With DD-PBE0 on HSE06 geometries, we obtain for the V_C–Hᵢ pair in zinc-blende carborundum (polytype: 3C, charge: 0, electron spin: 1/2, symmetry: ~C2v) a total carbon spin population of 0.27 electrons, a total hydrogen spin population of 0.15 electrons and a total silicon spin population of 0.58 electrons.